Simulation summary

[PBE] As1 Au1 Cu1 (#129) (remark: doubtful: it includes the strain energy of another functional's geometry): formation energy = 0.2 eV/atom
[PBEsol] Cd1 P2 Sn1 (#160), [1-100] axis strained by -2.4%, remaining dimensions unchanged: density of states within about 0.2 eV of the Fermi level = 0.130 states/eV per atom, energy relative to the unstrained cell = 4.532 meV/atom, uniaxial stress, positive in tension = -2.266 GPa
[PBE] L12 Fe3Pd (Pm-3m), at 3 GPa, started as Pm-3m: net magnetic moment = 2.1 μB/atom
[HSE06] Au2 Bi1 O4 Sc1 (#164), using the Au2BiGaO4 cell parameters: theoretical band gap = 1.8 eV